First-principles data

1T-vanadium diselenide by r²SCAN+D3(BJ) → density of states N(E) averaged over approximately EF ± 0.4 eV 0.583 states/eV per atom, near-EF spin polarization 78.43 %, maximum atom-resolved spin moment 1.313 Bohr magnetons
trigonal Co2 P2 Y1 (P-3m1), neutral phosphorus vacancy defect, 30-atom simulation cell by HISS → density of states N(E) averaged over approximately EF ± 0.4 eV 0.411 states/eV per atom
orthorhombic Cu1 K1 Na1 S2 (Cmc2_1) by DFT (r2SCAN) → density of states N(E) averaged over approximately EF ± 0.4 eV 0.391 states/eV per atom
Ti4AgZn (P4/mmm) by DFT (PBEsol) → density of states N(E) averaged over approximately EF ± 0.4 eV 0.832 states/eV per atom, isotropic shear modulus μ (Hill approximation) 53.51 GPa, polycrystalline Young's modulus (Hill) 140.4 GPa, elastic stiffness constant C11 198.2 GPa, elastic stiffness constant C12 57.56 GPa, elastic stiffness constant C13 115.7 GPa
orthorhombic Co4 Rh1 Ru3 (Pmm2) by DFT (r2SCAN) → density of states N(E) averaged over approximately EF ± 0.4 eV 1.041 states/eV per atom, near-EF spin polarization -17.40 %, maximum atom-resolved spin moment 1.960 Bohr magnetons, excess enthalpy over a mechanical mixture of Pmm2 Ru3Rh5 and Pmm2 Ru3Co5 11.95 meV per atom
orthorhombic Cu5 Ga4 Mg2 (Fmmm) by SOGGA → density of states N(E) averaged over approximately EF ± 0.4 eV 0.273 states/eV per atom
orthorhombic Cu1 La1 Pd1 Sn2 (Cmme) by DFT (PBEsol) → density of states N(E) averaged over approximately EF ± 0.4 eV 0.450 states/eV per atom
orthorhombic C3 Ge1 Si4 (Pmn2_1), neutral germanium vacancy defect, 32-atom simulation cell by HSE12s → density of states N(E) averaged over approximately EF ± 0.4 eV 0.096 states/eV per atom